DFT results

| Crystal | Symmetry | System | Method | Remark | Result |
|---|---|---|---|---|---|
| orthorhombic Br1 P1 Th1 | #59 | - | r²SCAN+D4 | - | magnetic moment 0.00 μB/atom |
| orthorhombic Cd1 F6 Sr1 Zn1 | #36 | - | DFT-r2SCAN | - | mass per unit volume 5.18 g/cc; energy above the convex hull of competing phases 22 meV atom⁻¹; cohesive energy (E_coh) 4.15 eV atom⁻¹ |
| orthorhombic Cs1 H1 La1 Sn1 | #63 | - | DFT-r2SCAN | - | mass per unit volume 4.99 g/cc; cohesive energy (E_coh) 3.08 eV atom⁻¹; DOS at E_F 0.424 per eV per atom |
| Li2Nb2Rh3 | I4/mmm | - | r²SCAN+rVV10 | - | bulk modulus of elasticity 68 GPa; modulus of rigidity 27 GPa; E 71 GPa |
| rhombohedral Cs1 Te4 Y3 (0001) | #166 | same facet, different termination | DFT-PBE | - | surface formation energy 0.43 J/m2 |
| hexagonal Au1 Si1 Th1 (101̄2) | #187 | - | r²SCAN+rVV10 | - | surface formation energy 1.83 J/m2 |
| calcite-type indium(III) borate | #167 | - | r²SCAN+rVV10 | - | calculated smallest direct gap 4.09 eV |
| trigonal Ge1 H1 K1 Si1 (0001) | #156 | - | r²SCAN+rVV10 | may be polar | surface formation energy 0.56 J/m2 |